CrRhV in P4/nmm, tetragonal; DFT-r2SCAN (remark: With all its spins parallel, the crystal lies 69 meV per spin above this order in r2SCAN, which is far less than in the model. So its spins don't follow the model, and none of these values can be relied on); ⟨μ_spin(V)⟩ including induced moments 1.09 Bohr magnetons; ⟨μ_spin(Cr)⟩ including induced moments 2.06 Bohr magnetons
C20H8N2S4 in P21/c, monoclinic; r2SCAN+rVV10; heat of formation 0.10 eV/atom